Compound; Space group; expt.; Theory; Computed minimum direct energy gap [eV]
VNO; P21/c; -; B1WC; 1.697
Hf3SnO8; Immm; -; DD-r²SCANH; 5.508
BiSCl; P63mc, No. 186; BiSCl (SbSI type, Pnma): band gap = 1.89 eV; LDA; 1.544
SrMg2SbBi; P3m1, No. 156; -; GLLB-SC; 2.077